{"compound": "Fe1 In1 V6", "space_group": "Pm-3", "method": "r2SCAN", "electrons per atom (filled shells, In 5p)": 2.7, "band centre from the Fermi level (filled shells, In 5p) [eV]": -3.09}
{"compound": "Al1 Fe1 Ni1 Sc1", "space_group": "F-43m", "method": "r2SCAN", "electrons per atom (filled shells, Al 3p)": 2.7, "band centre from the Fermi level (filled shells, Al 3p) [eV]": -2.89}
{"compound": "Mo3Al2GeSi3", "space_group": "C2", "method": "r2SCAN", "electrons per atom (filled shells, Mo 4d)": 5.6, "band centre from the Fermi level (filled shells, Mo 4d) [eV]": -2.49, "electrons per atom (filled shells, Al 3p)": 2.1, "band centre from the Fermi level (filled shells, Al 3p) [eV]": -4.30, "electrons per atom (filled shells, Ge 4s)": 1.2, "band centre from the Fermi level (filled shells, Ge 4s) [eV]": -9.08}
{"compound": "Ge2 Sn1 Y2", "space_group": "P4/mbm", "method": "r2SCAN", "electrons per atom (filled shells, Y 4d)": 2.1, "band centre from the Fermi level (filled shells, Y 4d) [eV]": -2.75, "electrons per atom (filled shells, Sn 5s)": 1.5, "band centre from the Fermi level (filled shells, Sn 5s) [eV]": -7.08, "electrons per atom (filled shells, Sn 5p)": 2.5, "band centre from the Fermi level (filled shells, Sn 5p) [eV]": -3.37}